Computed values

Calculations on Co1 F6 Os1 in R-3, No. 148 with PBEsol+SOC yield a calculated bandgap energy of 0.00 eV.
Calculations on a neutral Sr vacancy in SrZnO2 in P3121 (36-atom cell) with r2SCAN+D3(BJ)-ATM yield a total magnetic moment per cell of 1.999 μB and a largest local magnetic moment (spin contribution) of 0.171 μB.
Calculations on phosphorus replacing tellurium in In1 Te1 Zr1 in P4/nmm, No. 129 (substituted fraction x = 1/8) with PET-OMAD-S (machine-learned potential) yield an energy of substitution of 0.42 eV.
With WC, we obtain for a (100)-oriented surface of Sc5 Sn1 Te5 in C2/m, No. 12 (film 12.2 angstroms in thickness) a DOS within ~0.2 eV of EF of 0.404 states/eV per atom.
With MACE-MPA-0 (machine-learned potential), we obtain for Sb substituting for As in Pt5NiAs in Pmmm (1 in 4) an energy of substitution of 0.12 eV.
Calculations on CdHgZn2Te4 in P-4m2 with HSE06 hybrid DFT yield a calculated max. energy gap near EF of 1.273 eV and a calculated electronic gap between occupied and empty levels of 1.273 eV.
With rVV10, we obtain for a 2D sheet of Ta1 Te5 in Cmcm, No. 63 (2-layer) (remark: doubtful) a workfunction of 4.34 eV.
Calculations on the neutral antimony vacancy in Cs4 Cu1 Rb1 Sb2 in R-3m, No. 166 (32-atom host supercell, chemical potentials taken from the elemental phases) with r2SCAN meta-GGA yield a formation enthalpy of 3.70 eV.
With WC, we obtain for the (11-20) surface of MgPb2S2Se in P3m1 (6.1 Å film) an electron affinity of 3.90 eV.
With r2SCAN meta-GGA, we obtain for a thin film exposing the (001) face of Co3 Ni2 Pt1 (~10 Å thick) a DOS within ~0.2 eV of EF of 0.903 states/eV per atom and a largest local magnetic moment (spin contribution) of 2.122 μB.
With DFT (PBEsol), we obtain for the (100) surface of Th2Pd2In in P4/mbm (3.9 Å film) a workfunction of 3.27 eV.
With DFT (PBEsol), we obtain for the (100) surface of ZrPd7As2 in I4/mmm (6.1 Å film) a workfunction of 4.55 eV.
Calculations on the neutral sulfur vacancy in Hf1 S6 Ta1 Zr1 in P312, No. 149 (supercell of 27 atoms) with DFT-LDA yield a DOS within ~0.4 eV of EF of 0.428 states/eV per atom.
Calculations on a (010)-oriented surface of Mo1 Ni1 Ru1 in P21/m, No. 11 (film 8.4 angstroms in thickness) with r2SCAN+rVV10 yield a DOS within ~0.2 eV of EF of 1.060 states/eV per atom.
With r2SCAN meta-GGA, we obtain for a (110)-oriented surface of Ag3 Ru1 Sc4 in P4/mmm, No. 123 (film 6.9 angstroms in thickness) a workfunction of 3.66 eV.
With DFT-LDA, we obtain for phosphorus replacing indium in zinc-blende indium arsenide in F-43m, No. 216 (substituted fraction x = 1/16) a calculated electronic gap between occupied and empty levels of 0.092 eV.
Calculations on Te substituting for S in a sheet of InGeS3 (4.17% Te) with DFT-LDA (remark: doubtful) yield a VBM depth below vacuum of 6.34 eV.
With mBEEF, we obtain for a (110)-oriented surface of Al1 Ni1 Sc2 in P4/mmm, No. 123 (film 11.3 angstroms in thickness) (remark: doubtful: it includes the strain energy of another functional's geometry) a surface energy per unit area of 1.42 J m⁻².
With MACE-MPA-0 (machine-learned potential), we obtain for Bi1 Cu1 Sn1 in F-43m, No. 216 a volume per atom of 25.1 Å3/atom.
Calculations on a (11-20)-oriented surface of Bi2 La1 Y1 in R-3m, No. 166 (film 11.3 angstroms in thickness) with DFT-LDA yield a workfunction of 3.92 eV.
With PET-MAD-S 1.6 (machine-learned potential), we obtain for Pt1 Sn6 Sr2 in P-3m1, No. 164 a bulk elastic modulus of 41 GPa.
With HSE06 hybrid DFT, we obtain for the neutral germanium self-interstitial in ordered Ge0.4Si0.6 in I-4m2, No. 119 (supercell of 50 atoms) a calculated max. energy gap near EF of 0.848 eV and a calculated electronic gap between occupied and empty levels of 0.000 eV.
Calculations on a 2D sheet of ordered AlTe0.5Se0.5 with WC (remark: doubtful: it includes the strain energy of another functional's geometry) yield an alloy formation energy referenced to the corresponding AlTe and AlSe sheets of 11.98 meV/atom.
With HSE06 hybrid DFT, we obtain for a (11-20)-oriented surface of C2 P1 Sn1 Ti4 in P-6m2, No. 187 (film 6.3 angstroms in thickness) a workfunction of 3.68 eV.